| compound | space group | theory | CIELAB lightness L* | redness (a*) | yellowness (b*) | CIELAB chroma |
|---|---|---|---|---|---|---|
| ordered ScIn$_{0.2}$Al$_{0.8}$ | #123 | r2SCAN meta-GGA | 81 | -1 | 4 | 4 |
| Au$_4$Sn$_2$Bi$_3$ | #12 | r2SCAN+rVV10 | 92 | 1 | -1 | 1 |